Calculated properties

Formula, Space group, Case, Theory, Result
Ti3AuCl5, Cm, -, rev-vdW-DF2, volume 18.9 Å³ per atom
VIO5, P21, -, r²SCAN+rVV10, density 4.65 g/cm³; energy above competing phases 29 meV/atom; cohesive energy 4.32 eV/atom
MgCa3Te2Se2, Pmm2, -, DFT-r2SCAN, calculated least direct gap 2.00 eV
BiB3O6, Pca21, -, r²SCAN+rVV10, magnetic moment 0.00 μB per atom
Zn2NH2F3, Pmn21, -, "derived from HSE06, and from the study of self-trapping (r²SCAN, with the carrier's self-interaction removed), with any spin-orbit correction", "calculated band gap, with any spin-orbit shift, less the depth of the self-trapped hole's level 2.82 eV"
vanadium monosulfide, P63/mmc, (11-20) face, DFT-r2SCAN, surface energy 1.31 J/m²
SrCs2I4, Pbam, (110) face, DFT-r2SCAN, ionization energy 5.07 eV
Al2CdCsAs3, Ama2, "neutral vacancy on the cadmium sublattice (V_Cd), Cd-rich", DFT-r2SCAN, formation energy 1.39 eV